Calculated properties

crystal, symmetry, system, functional, remark, result
"GeCl4 on fluorinated m-HfO2(-111), surface F density 18.3 × 10¹⁴ cm⁻²", -, molecularly adsorbed at 0.76 per nm², r²SCAN+rVV10, "the surface is metastable, as it has a lower form", "q_ads (Bader, net) 0.04 e; vacuum level shift upon adsorption -0.14 eV"
amorphous InZnO_x (In/Zn = 1/1), -, "O atom (bonded to 2 In and 1 Zn; 3.18 Å from the defect) at interstitial H (charge -1; as H on metal; nearest metals In at 1.8 Å, Zn at 2.3 Å, Zn at 2.7 Å, Zn at 2.9 Å and Zn at 3.0 Å)", LAK on r²SCAN geometries, such values missed their lab check; a learned potential made the glass; usually not the lowest form at this charge; includes a lasting rearrangement of the glass, ¹⁷O quadrupolar coupling constant C_Q 3.23 MHz
amorphous SiO2 with 4.1 OH/nm², -, "band of the C-C stretch of CH bonded to two C and Hf (mixed with the skeletal bend at Hf bonded to five C, two N and O; the lower in wavenumber of 2 such; one mode per cell) at the reacting site before the step O-H* + O-Hf(C5H5)(NMe2)2* → (O)2Hf(C5H5)(NMe2)* + HNMe2 (earlier: HfCp(NMe2)3 binds at O-H and loses NMe2 as HNMe2), 1.5 nm² surface cell", r²SCAN+rVV10, "one small patch, and a learned potential made the glass", avg. bond length (stretching bonds) 1.416 Å; Cartesian force constant of the bonded pair projected onto the bond axis 29.0 eV/Å²; assigned motion's contribution to the vibrational band 64 %
Au, Fm-3m, -, RPBE on rescaled r²SCAN geometries, not checked against measurements, bulk ballistic conductance per unit area along [111] at 300 K 0.818 ×10¹⁵ S/m²